Calculated properties

| compound | system | method | remark | result |
|---|---|---|---|---|
| gallium zinc oxide (amorphous, 1 Ga per 2 Zn) | O vacancy holding one H (charge 0; as H on metal; the missing O was bonded to 4 Zn; nearest metals Zn at 1.5 Å, Zn at 1.6 Å, Zn at 1.8 Å, Zn at 2.4 Å and Zn at 3.5 Å) | HSE06 on r²SCAN geometries | not checked against measurements; a learned potential made the glass; this form is never the stable one in HSE06 | rms EPR linewidth ΔB_rms (whole pattern, In, Ga and H hyperfine structure) 5.1 mT; RMS field spread σB of the whole In, Ga and H EPR hyperfine pattern about its center of gravity (largest single-nucleus contribution excluded) 1.3 mT; spin PR (fraction of the ~160-atom supercell) 0.047 |
| amorphous In-Ga oxide (In:Ga = 1:5) | O vacancy with one H 3.3 Å away (charge 0; as H on metal; the missing O was bonded to 3 Ga; the metals nearest to the vacant site are Ga at 1.4 Å, Ga at 1.8 Å, Ga at 2.2 Å, Ga at 3.2 Å and Ga at 3.6 Å) | DFT (r2SCAN) | not checked against measurements; a learned potential made the glass; this form is never the stable one in HSE06 | rms EPR linewidth ΔB_rms (whole pattern, In, Ga and H hyperfine structure) 73.3 mT; RMS field spread σB of the whole In, Ga and H EPR hyperfine pattern about its center of gravity (largest single-nucleus contribution excluded) 19.8 mT; spin PR (fraction of the ~180-atom supercell) 0.042 |
| amorphous InGaZnO_x (In/Ga/Zn molar ratio 5/1/3) | O vacancy with one H 2.4 Å away (charge 0; as H on metal; the missing O was bonded to 2 In, 1 Ga and 1 Zn; the metals nearest to the vacant site are In at 2.0 Å, In at 2.0 Å, In at 2.6 Å, In at 3.3 Å and Ga at 3.5 Å) | LAK on r²SCAN geometries | not checked against measurements; a learned potential made the glass; the structure isn't a minimum in HSE06; it may ionize in a larger cell; this form is never the stable one in HSE06 | rms EPR linewidth ΔB_rms (whole pattern, In, Ga and H hyperfine structure) 306.9 mT; RMS field spread σB of the whole In, Ga and H EPR hyperfine pattern about its center of gravity (largest single-nucleus contribution excluded) 96.1 mT; spin PR (fraction of the ~170-atom supercell) 0.066 |
| amorphous InGaZnO4 of low density (4.75 g/cm³) | O vacancy holding one H (charge 0; with one electron trapped on metals) | HSE06 on r²SCAN geometries | not checked against measurements; a learned potential made the glass; such forms are almost never the stable ones; some sites may ionize in a larger cell; some sites have a separate and much higher structure than the next lower charge's | average overall EPR linewidth (standard deviation) from In, Ga and H hyperfine interactions for 25 sites 482.5 mT; square root of the second central moment of the full In, Ga and H EPR hyperfine pattern, minimum over 25 sites 10.4 mT; standard deviation σ of the entire electron paramagnetic resonance spectrum due to indium, gallium and hydrogen hyperfine splittings, largest of 25 sites 841.3 mT; site-to-site variability (1σ) of the overall EPR envelope width, taken as a standard deviation, from In, Ga and H hyperfine structure (25 sites) 280.1 mT |
| amorphous InGaZnO_x (In/Ga/Zn molar ratio 5/1/6) | O vacancy with one H 2.7 Å away (charge 0; as H on metal; the missing O was bonded to 2 In and 2 Zn; the metals nearest to the vacant site are In at 2.0 Å, Zn at 2.0 Å, In at 2.2 Å, Zn at 2.7 Å and Ga at 3.6 Å) | LAK on r²SCAN geometries | not checked against measurements; a learned potential made the glass; this form is never the stable one in HSE06 | rms EPR linewidth ΔB_rms (whole pattern, In, Ga and H hyperfine structure) 504.7 mT; RMS field spread σB of the whole In, Ga and H EPR hyperfine pattern about its center of gravity (largest single-nucleus contribution excluded) 14.9 mT; spin PR (fraction of the ~160-atom supercell) 0.030 |
| amorphous Ga2O3 | O vacancy with one H 3.4 Å away (charge 0; as H on metal; the missing O was bonded to 3 Ga; the metals nearest to the vacant site are Ga at 2.2 Å, Ga at 2.4 Å, Ga at 2.6 Å, Ga at 3.1 Å and Ga at 3.3 Å) | HSE06 on r²SCAN geometries | not checked against measurements; a learned potential made the glass; this form is never the stable one in HSE06 | rms EPR linewidth ΔB_rms (whole pattern, In, Ga and H hyperfine structure) 184.5 mT; RMS field spread σB of the whole In, Ga and H EPR hyperfine pattern about its center of gravity (largest single-nucleus contribution excluded) 2.3 mT; spin PR (fraction of the ~180-atom supercell) 0.014 |
| amorphous In-Ga-Zn oxide (In:Ga:Zn = 2:1:2) | O vacancy with one H 3.8 Å away (charge 0; as H on metal; the missing O was bonded to 2 In and 1 Zn; the metals nearest to the vacant site are Zn at 1.6 Å, Ga at 1.8 Å, Zn at 2.2 Å, Zn at 3.1 Å and In at 3.1 Å) | HSE06 on r²SCAN geometries | not checked against measurements; a learned potential made the glass; this form is never the stable one in HSE06 | rms EPR linewidth ΔB_rms (whole pattern, In, Ga and H hyperfine structure) 62.0 mT; RMS field spread σB of the whole In, Ga and H EPR hyperfine pattern about its center of gravity (largest single-nucleus contribution excluded) 5.2 mT; spin PR (fraction of the ~160-atom supercell) 0.041 |
| amorphous In-Ga-Zn oxide (In:Ga:Zn = 1:2:1) | O vacancy with one H 3.8 Å away (charge 0; as H on metal; the missing O was bonded to 1 In and 2 Ga; the metals nearest to the vacant site are In at 1.5 Å, Ga at 1.8 Å, Zn at 2.3 Å, Ga at 2.8 Å and Zn at 3.7 Å) | LAK on r²SCAN geometries | not checked against measurements; a learned potential made the glass; this form is never the stable one in HSE06 | rms EPR linewidth ΔB_rms (whole pattern, In, Ga and H hyperfine structure) 310.5 mT; RMS field spread σB of the whole In, Ga and H EPR hyperfine pattern about its center of gravity (largest single-nucleus contribution excluded) 18.8 mT; spin PR (fraction of the ~170-atom supercell) 0.048 |
| gallium zinc oxide (amorphous, 2 Ga per 1 Zn) | O vacancy holding two H (charge +1; as H2; the missing O was bonded to 2 Ga and 2 Zn; nearest metals Ga at 2.2 Å, Ga at 2.3 Å, Zn at 2.3 Å, Zn at 2.4 Å and Zn at 3.4 Å) | HSE06 on r²SCAN geometries | not checked against measurements; a learned potential made the glass; this form is never the stable one in HSE06 | rms EPR linewidth ΔB_rms (whole pattern, In, Ga and H hyperfine structure) 50.6 mT; RMS field spread σB of the whole In, Ga and H EPR hyperfine pattern about its center of gravity (largest single-nucleus contribution excluded) 5.8 mT; spin PR (fraction of the ~170-atom supercell) 0.051 |
| amorphous InGaZnO_x (In/Ga/Zn molar ratio 2/3/1) | O vacancy holding one H (charge 0; as H on metal; the missing O was bonded to 2 In and 2 Ga; nearest metals Ga at 2.0 Å, Ga at 2.0 Å, In at 2.5 Å, In at 2.5 Å and In at 3.5 Å) | HSE06 on r²SCAN geometries | not checked against measurements; a learned potential made the glass; this form is never the stable one in HSE06 | rms EPR linewidth ΔB_rms (whole pattern, In, Ga and H hyperfine structure) 129.8 mT; RMS field spread σB of the whole In, Ga and H EPR hyperfine pattern about its center of gravity (largest single-nucleus contribution excluded) 24.3 mT; spin PR (fraction of the ~170-atom supercell) 0.027 |
| indium gallium oxide (amorphous, 3 In per 1 Ga) | O vacancy with one H 2.6 Å away (charge 0; as H on metal; the missing O was bonded to 2 In and 1 Ga; the metals nearest to the vacant site are Ga at 1.9 Å, In at 2.3 Å, In at 2.3 Å, Ga at 3.0 Å and In at 3.4 Å) | DFT (r2SCAN) | not checked against measurements; a learned potential made the glass; this form is never the stable one in HSE06 | rms EPR linewidth ΔB_rms (whole pattern, In, Ga and H hyperfine structure) 90.8 mT; RMS field spread σB of the whole In, Ga and H EPR hyperfine pattern about its center of gravity (largest single-nucleus contribution excluded) 27.5 mT; spin PR (fraction of the ~180-atom supercell) 0.032 |
| amorphous InGaZnO_x (In/Ga/Zn molar ratio 1/1/4) | O vacancy (charge +1; the missing O was bonded to 4 Zn; nearest metals Zn at 1.8 Å, Zn at 2.1 Å, Zn at 3.1 Å, Zn at 3.2 Å and In at 3.4 Å) | HSE06 on r²SCAN geometries | not checked against measurements; a learned potential made the glass; it may ionize in a larger cell; this form is never the stable one in HSE06 | rms EPR linewidth ΔB_rms (whole pattern, In, Ga and H hyperfine structure) 11.6 mT; RMS field spread σB of the whole In, Ga and H EPR hyperfine pattern about its center of gravity (largest single-nucleus contribution excluded) 3.9 mT; spin PR (fraction of the ~160-atom supercell) 0.047 |